Calculated properties

We ran transition-state theory on r2SCAN+rVV10 with PBEsol's prefactor on one Cr adatom at the triangular-microfaceted B step of the Ru(0001) surface (remark: this method missed its lab check on barriers; the program warned about an electronic state; functionals disagree on its spin; the slab's magnetism may be an artefact) and found that its per-path rate constant for hopping along the foot of the step at 25 °C is 1.6e+08 s⁻¹, its per-path rate constant for hopping along the foot of the step at 100 °C is 9.4e+08 s⁻¹, its per-path rate constant for hopping along the foot of the step at 250 °C is 7.2e+09 s⁻¹ and its per-path rate constant for hopping along the foot of the step at 400 °C is 2.2e+10 s⁻¹.